Compound, Symmetry, Case, Functional, Remark, Result, measured
rhombohedral VNbC, R3m, -, LDA, -, density of states N(E) averaged over approximately E_F ± 0.2 eV 0.867 states/eV per atom; mean Fermi velocity ⟨v_F⟩ 2.645 10⁵ m/s, -
monoclinic In2Al4As3PSb2, C2, -, TPSS, -, electron effective mass m* 0.09 m_0, -
tetragonal Ca3GaN3, P4/mmm, -, rev-vdW-DF2, -, K_0 75 GPa, -
tetragonal Hf4NiGa, I422, -, GGA-PBEsol, "doubtful: the average over energy may be far from the value at the Fermi level itself, and can even change the other way", density of states N(E) averaged over approximately E_F ± 0.2 eV 1.048 states/eV per atom, -
cubic MgTiRhIn, F-43m, -, LDA, -, mean atomic volume 16 Å^3/atom, -
orthorhombic FeB, Cmcm, "+2.4% biaxial strain in (001), no Poisson relaxation", GGA-PBEsol, -, magnetic moment per atom 0.7 μB/atom, unstrained FeB (Pnma): saturation moment per atom = 0.56 μB (extrapolated to 0 K)
HfPd6Cd, P4/mmm, on the lattice of HfPd6In, GGA-PBEsol, without LO-TO splitting, ω_max(Γ) 203 cm^-1, -
FrLuTe2, P63/mmc, -, HSE, without LO-TO splitting, ω_max(Γ) 155 cm^-1, -
tetragonal CaGeAs2, I-42d, -, r²SCAN+D3(BJ), -, theoretical bandgap 0.7 eV, -
trigonal Hf2ZrS4Te2, P3m1, P = 4 GPa, SCAN+rVV10, -, density of states N(E) averaged over approximately E_F ± 0.2 eV 0.244 states/eV per atom, -
orthorhombic SrScAgSe3, Cmcm, -, SevenNet-0 (machine-learned potential), without LO-TO splitting, ω_max(Γ) 178 cm^-1, -
Zr3Ag2AuAl3, P-62m, on the lattice of Zr3Rh2AuAl3, SCAN, -, theoretical bandgap 0.0 eV, -